weberite-type La3TaO7, H_{i} center / r2SCAN / binding energy E_b of one inserted H atom -1.82 eV / partial atomic volume of a single added H atom 4.0 Å3 / difference in total cell magnetic moment (with minus without one interstitial H atom) 1 μB
Hf3GeN (Cmcm, no. 63), H_{i} center / r2SCAN / binding energy E_b of one inserted H atom 0.55 eV / partial atomic volume of a single added H atom 1.2 Å3 / difference in total cell magnetic moment (with minus without one interstitial H atom) 0.00 μB
Fe8Pt (I4/mmm, no. 139), H_{i} center / r2SCAN / binding energy E_b of one inserted H atom -0.12 eV / partial atomic volume of a single added H atom 2.9 Å3
Pd4Ge (P-1, no. 2), H_{i} center / r2SCAN / binding energy E_b of one inserted H atom -0.02 eV / partial atomic volume of a single added H atom 4.2 Å3 / difference in total cell magnetic moment (with minus without one interstitial H atom) 0.00 μB
Ca2PdIn8 (P4/mmm, no. 123), H_{i} center / r2SCAN / binding energy E_b of one inserted H atom -0.46 eV / partial atomic volume of a single added H atom 5.9 Å3 / difference in total cell magnetic moment (with minus without one interstitial H atom) 0.00 μB
ErCu4Al (P-6m2, no. 187), H_{i} center / r2SCAN (remark: 4f moments left out) / binding energy E_b of one inserted H atom 0.27 eV / partial atomic volume of a single added H atom 1.8 Å3 / difference in total cell magnetic moment (with minus without one interstitial H atom) 0.00 μB
BaPt (P63/mmc, no. 194), H_{i} center / r2SCAN+rVV10 / binding energy E_b of one inserted H atom 0.19 eV / partial atomic volume of a single added H atom 7.7 Å3 / difference in total cell magnetic moment (with minus without one interstitial H atom) 0.00 μB
Ca2Hf7O16 (R-3, no. 148), H_{i} center / r2SCAN / binding energy E_b of one inserted H atom -2.01 eV / partial atomic volume of a single added H atom 1.1 Å3 / difference in total cell magnetic moment (with minus without one interstitial H atom) 1 μB
RaMn2As2 (I4/mmm), interstitial H / r2SCAN / binding energy E_b of one inserted H atom -0.86 eV / partial atomic volume of a single added H atom 1.1 Å3 / difference in total cell magnetic moment (with minus without one interstitial H atom) 1 μB
Hf2ZrNi4Si4 (Immm), interstitial H / r2SCAN / binding energy E_b of one inserted H atom -0.59 eV / partial atomic volume of a single added H atom 2.1 Å3 / difference in total cell magnetic moment (with minus without one interstitial H atom) 0.00 μB
Ni9GaB8 (Cmcm, no. 63), H_{i} center / r2SCAN / binding energy E_b of one inserted H atom -0.60 eV / partial atomic volume of a single added H atom 2.0 Å3 / difference in total cell magnetic moment (with minus without one interstitial H atom) 0.00 μB
rhombohedral La2Ni7, H_{i} center / r2SCAN / binding energy E_b of one inserted H atom 0.33 eV / partial atomic volume of a single added H atom 3.9 Å3 / difference in total cell magnetic moment (with minus without one interstitial H atom) -0.41 μB
Ti2AlB6 (P6/mmm, no. 191), H_{i} center / r2SCAN / binding energy E_b of one inserted H atom -1.33 eV / partial atomic volume of a single added H atom 2.2 Å3 / difference in total cell magnetic moment (with minus without one interstitial H atom) 0.00 μB
LaMgGeSi (I41/amd, no. 141), H_{i} center / r2SCAN / binding energy E_b of one inserted H atom 0.29 eV / partial atomic volume of a single added H atom -1.1 Å3 / difference in total cell magnetic moment (with minus without one interstitial H atom) 0.00 μB
ErNi2Al3 (P6/mmm), interstitial H / r2SCAN (remark: 4f moments left out) / binding energy E_b of one inserted H atom 0.14 eV / partial atomic volume of a single added H atom 1.7 Å3 / difference in total cell magnetic moment (with minus without one interstitial H atom) 0.00 μB
Ti8GeSi7 (P-1), interstitial H / OFR2 / binding energy E_b of one inserted H atom -0.14 eV / partial atomic volume of a single added H atom 1.0 Å3 / difference in total cell magnetic moment (with minus without one interstitial H atom) 0.00 μB
ZrOsP (P-62m), interstitial H / r2SCAN (remark: in a cell of 18 atoms) / binding energy E_b of one inserted H atom -0.22 eV / partial atomic volume of a single added H atom 5.3 Å3
Nb2Mo2AlC3 (P63/mmc, no. 194), H_{i} center / r2SCAN / binding energy E_b of one inserted H atom -0.46 eV / partial atomic volume of a single added H atom 2.7 Å3 / difference in total cell magnetic moment (with minus without one interstitial H atom) 0.00 μB
LaMg4In2 (Pnnm, no. 58), H_{i} center / r2SCAN / binding energy E_b of one inserted H atom 0.11 eV / partial atomic volume of a single added H atom 1.9 Å3
Ni31Si12 (P321), interstitial H / r2SCAN / binding energy E_b of one inserted H atom -0.32 eV / partial atomic volume of a single added H atom 3.0 Å3 / difference in total cell magnetic moment (with minus without one interstitial H atom) 0.00 μB
LiPd7As2 (I4/mmm, no. 139), H_{i} center / PBEsol / binding energy E_b of one inserted H atom 0.47 eV / partial atomic volume of a single added H atom 2.0 Å3 / difference in total cell magnetic moment (with minus without one interstitial H atom) 0.00 μB
Mg3Pd (P63cm, no. 185), H_{i} center / r2SCAN (remark: in a cell of 24 atoms) / binding energy E_b of one inserted H atom 0.09 eV / partial atomic volume of a single added H atom 2.2 Å3
Tm3Al4 (Immm, no. 71), H_{i} center / r2SCAN (remark: 4f moments left out) / binding energy E_b of one inserted H atom 0.85 eV / partial atomic volume of a single added H atom 1.1 Å3 / difference in total cell magnetic moment (with minus without one interstitial H atom) -1.24 μB
Y2Ir2Si (C2/c, no. 15), H_{i} center / r2SCAN (remark: with a doubt in its output) / binding energy E_b of one inserted H atom 0.30 eV
ZrPdGa2 (Cmcm, no. 63), H_{i} center / r2SCAN (remark: in a cell of 16 atoms) / binding energy E_b of one inserted H atom -0.45 eV / partial atomic volume of a single added H atom 3.8 Å3
Pt3Si (C2/m), interstitial H / r2SCAN / binding energy E_b of one inserted H atom -0.77 eV / partial atomic volume of a single added H atom 5.6 Å3 / difference in total cell magnetic moment (with minus without one interstitial H atom) 0.00 μB
Zr5Al3C (P63/mcm, no. 193), H_{i} center / PBEsol / binding energy E_b of one inserted H atom 0.68 eV / partial atomic volume of a single added H atom 1.6 Å3 / difference in total cell magnetic moment (with minus without one interstitial H atom) 0.00 μB
Y3Pd (Pnma), interstitial H / r2SCAN / binding energy E_b of one inserted H atom 0.98 eV / partial atomic volume of a single added H atom 1.9 Å3 / difference in total cell magnetic moment (with minus without one interstitial H atom) -0.88 μB
cubic InN, H_{i} center / r2SCAN / binding energy E_b of one inserted H atom -0.78 eV / partial atomic volume of a single added H atom 7.5 Å3 / difference in total cell magnetic moment (with minus without one interstitial H atom) 0.00 μB
NbCoAs (Pnma), interstitial H / PBEsol / binding energy E_b of one inserted H atom -0.46 eV / partial atomic volume of a single added H atom 2.5 Å3 / difference in total cell magnetic moment (with minus without one interstitial H atom) 0.00 μB
Ti2In2N (R-3m, no. 166), H_{i} center / r2SCAN / binding energy E_b of one inserted H atom -0.11 eV / partial atomic volume of a single added H atom 0.9 Å3 / difference in total cell magnetic moment (with minus without one interstitial H atom) 0.00 μB
Mn3Fe2Ge3 (P63/mcm, no. 193), H_{i} center / r2SCAN / binding energy E_b of one inserted H atom -0.24 eV / partial atomic volume of a single added H atom -1.2 Å3 / difference in total cell magnetic moment (with minus without one interstitial H atom) -0.92 μB / net moment loss −ΔM on addition of one H atom 0.92 μB